Calculated properties

[r2SCAN meta-GGA] Pd3Au12In (#123), Fe incorporated on the Pd sublattice (site 1 of 2), 1 of 6 replaced: unit-cell edge length a = 4.111 Å, c-axis length = 16.25 Å, doped-site bond distance d_avg, averaged over the 12 nearest neighbours = 2.862 Å, atomic volume change ΔΩ/Ω0 = -0.129 %
[BLYP] Y6PAs5 (#12), Sr incorporated on the Y sublattice (site 1 of 2), 1 of 18 replaced (remark: doubtful: it includes the strain energy of another functional's geometry): substitution energy E_sub = 1.3 eV
[PET-OMAD-S (machine-learned potential)] CaAg3In (#107) (remark: without LO-TO splitting): ω_max(Γ) = 178 cm^-1
[r2SCAN meta-GGA] CaSbO4 (P-1), (100) surface, 15.4 Å film: E_vac − E_CBM = 4.1 eV
[rev-vdW-DF2] ordered PbSnTe1.25Se0.75 (#8) (remark: doubtful: the cell and its end members may not have kept one structure): ΔE_mix vs. P21/m PbSnSe2 and P21/m PbSnTe2 = 38.44 meV per atom
[MS1] SrZnO2 (P3121) (remark: doubtful: it includes the strain energy of another functional's geometry): formation enthalpy = -2.1 eV/atom
[r2SCAN meta-GGA] Pt5NiCu4 (#123): mean density of states in a window of roughly ±0.2 eV centred on EF = 0.763 states/eV per atom, spin polarization ratio near the Fermi energy = -25.19 %, maximum atom-resolved spin moment = 1.095 Bohr magnetons
[r2SCAN meta-GGA] AmP (Fm-3m), (110) surface, 10.0 Å film: mean density of states in a window of roughly ±0.2 eV centred on EF = 1.464 states/eV per atom, spin polarization ratio near the Fermi energy = 94.68 %, maximum atom-resolved spin moment = 6.444 Bohr magnetons
[r2SCAN meta-GGA] La2Rh4GaSn3 (#21), Pb incorporated on the Sn sublattice (4-fold site), 1 of 9 replaced: mean density of states in a window of roughly ±0.4 eV centred on EF = 0.664 states/eV per atom
[r2SCAN+D3(BJ)] Li2RuBr6 (#162): formation enthalpy = -1.2 eV/atom
[r2SCAN meta-GGA] Li2SrAsH (#63), neutral H vacancy, periodic cell with 40 atoms: average outward movement of the atoms coordinating the defect site = 0.026 Å, largest atomic shift in the host crystal = 0.072 Å
[PBEsol+DMFT] Ca2Ru2O7 (Imma), neutral Ru vacancy (site 1 of 2), 44-atom cell: maximum PM-phase persistent d-shell moment = 2.194 Bohr magnetons, maximum instantaneous local moment of a d shell = 2.565 Bohr magnetons